We ran r2SCAN + SOC on MgWO4 (C2/c) and found that its VB spin splitting is 0.00 meV, its α (VB spin splitting) is 0.00 eV Å, its spin splitting Δ_CB is 0.00 meV and its spin-splitting parameter α of the conduction band is 0.00 eV Å.
When C15H9NO3 (P2_1) is calculated with r2SCAN + SOC, the VB spin splitting is 0.00 meV and the spin splitting Δ_CB is 0.00 meV.
When La3AgGeS7 (P6_3) is calculated with r2SCAN + SOC, the VB spin splitting is 30 meV and the spin splitting Δ_CB is 0.00 meV.
When BiPSe4 (C2/c) is calculated with r2SCAN + SOC, the VB spin splitting is 0.00 meV, the α (VB spin splitting) is 0.00 eV Å, the spin splitting Δ_CB is 0.00 meV and the spin-splitting parameter α of the conduction band is 0.00 eV Å.
We ran r2SCAN + SOC on RbH3Cl4 (R-3c) and found that its VB spin splitting is 0.00 meV, its α (VB spin splitting) is 0.00 eV Å, its spin splitting Δ_CB is 0.00 meV and its spin-splitting parameter α of the conduction band is 0.00 eV Å.
We ran r2SCAN + SOC on C7H5BrN2 (P2_1/c) and found that its VB spin splitting is 0.00 meV, its α (VB spin splitting) is 0.00 eV Å, its spin splitting Δ_CB is 0.00 meV and its spin-splitting parameter α of the conduction band is 0.00 eV Å.
We ran r2SCAN + SOC on Cs2Rb5O2Br3 (I4/mmm) and found that its VB spin splitting is 0.00 meV, its α (VB spin splitting) is 0.00 eV Å, its spin splitting Δ_CB is 0.00 meV and its spin-splitting parameter α of the conduction band is 0.00 eV Å.
When Ag3GaS3 (P2_1/c) is calculated with r2SCAN + SOC, the VB spin splitting is 0.00 meV, the α (VB spin splitting) is 0.00 eV Å, the spin splitting Δ_CB is 0.00 meV and the spin-splitting parameter α of the conduction band is 0.00 eV Å.